A surface Ru atom (bonded to 6 Al and 4 Ru, and to Zn of the adsorbate; level with the adsorbate-free surface's top heavy atom; one of 2 alike) beside reacted ZnEt2 (split into C2H5Zn (on Ru) and C2H5 (on Ru)) on bare RuAl(110) (coverage 1.00 per nm²) was studied in RPBE ΔSCF on r²SCAN+rVV10 geometries (remark: its lab check passed, but had no case like this; other products may be lower), where its Ru 3d5/2 binding energy shift relative to the substrate peak equals -0.14 eV.